Simulation summary

r2SCAN+rVV10 on r2SCAN geometries run on iridium (Ir) [Fm-3m, cubic], (111) cleavage through a layer of substitutional As on Ir sites, As coverage 3.91 atoms nm⁻² or 1 per 4 primitive 1×1 cells, no net cell charge, cleavage through a 2.22 Å interlayer gap (remark: not checked against measurements) finished: change in rigid work of separation per As atom relative to the pure crystal = -1.53 eV, peak cohesive stress in unrelaxed cleavage, approximated by the stress at r2SCAN's peak-stress opening = 36.0 GPa, estimated change in peak cohesive stress (σ_max − σ_max,pure)/σ_max,pure at the r2SCAN peak-traction opening = -20.2 %